- trigonal BeSrAsH(11-20) slab (P3m1, #156), film thickness 7.9 Å: MS-B86bl (remark: doubtful: it includes the strain energy of another functional's geometry) surface energy γ 0.6 J/m2
- FeCo3Pd3 (Imm2): r2SCAN net magnetic moment μ 1.4 Bohr magnetons per atom
- monoclinic Cd2STe (Cm, #8): Stillinger-Weber (force field) average volume per atom 29 Å3/atom
- tetragonal Co2TaTi(1 1 0) slab (P4/mmm, #123), film thickness 6.0 Å: HSEsol calculated bandgap 0.0 eV
- monoclinic TlBeBr3 (C2/m, #12): PBEsol electron band mass 0.49 mₑ
- Y10Sn3As3 (P-62m), neutral Sn-on-As antisite, 32-atom cell, from the pure elements: r2SCAN ΔEf 0.9 eV
- CuAl2-type FeGe2, tin at the iron position, 1 in every 8 substituted: r2SCAN lattice parameter a 6.063 Å, cell length c 5.046 Å, average nearest-neighbor distance at the 10-coordinate dopant site 2.776 Å, relative variation of the volume per atom 7.594 %
- NaAg2AsO4 (I-42m), (100) surface, 9.9 Å film: HSE06 mean distance to the closest neighbouring atom 1.897 Å, vertical distance between the film's topmost and bottommost nuclei 9.097 Å, shortest nearest-neighbor distance 1.667 Å
- rhombohedral Fe2O3 (R-3c, #167): r2SCAN (remark: doubtful) near-EF spin polarization -97.53 %
- monoclinic V2Ti5HfN4 (Pm, #6), neutral nitrogen self-interstitial, 36 atoms per supercell: SCAN+rVV10 D(E) averaged from about 0.4 eV below to about 0.4 eV above EF 0.516 states/eV per atom
- trigonal Th2N2Se(11-20) slab (P-3m1, #164), film thickness 4.0 Å: HISS E_vac − E_CBM 2.2 eV
- cubic In4RhLa3 (Im-3m, #229): r2SCAN ΔEf -0.3 eV atom⁻¹